DFT results

amorphous InGaZnO4, O atom (bonded to 2 In and 1 Ga; to 2 In, 1 Ga and 1 Zn without the defect; 2.74 Å from the defect) at an O vacancy holding one H (charge +1; as H on metal; the missing O was bonded to 2 In and 2 Zn; nearest metals Zn at 1.9 Å, In at 2.0 Å, In at 2.4 Å, Zn at 2.5 Å and Zn at 3.8 Å); r²SCAN (remark: not checked against measurements; a learned potential made the glass; without the cell's charged background, about 0.2 eV higher per unit of positive charge; with the core hole its sign may differ); O 1s binding energy shift in the initial-state approximation, relative to the O mean in the pristine film: 0.19 eV; O 1s binding energy shift without final-state effects, relative to the same atom in the absence of the defect: 0.17 eV